Computed values

We ran TASK on N substituting for O, with H added, near the a-Al₂O₃/a-InGa₃Zn₂O₈ interface (in the amorphous InGa₃Zn₂O₈, 0.2 Å away from interface 1) (remark: one site in one model; a metastable level in HSE06; the glass itself may hold the carrier; the passivant doesn't stay bonded at the defect; its depth differs with its charge; the same calculation in HSE06 missed its lab check) and found that its transition level above valence band of amorphous InGa3Zn2O8 (+1/0) is 0.03 eV.

When interstitial O atom in the vicinity of the a-HfO₂/a-InGa₃Zn₂O₈ interface (at a depth of 3.1 Å in amorphous HfO₂ from interface 1, bonded to 1 Hf + 2 O for q = +2 and to 4 Hf for q = -2) is calculated with TASK (remark: one site in one model; the defect moves or rebonds away from this site; the same calculation in HSE06 missed its lab check), the transition level above valence band of amorphous InGa3Zn2O8 (+1/0) is 1.00 eV.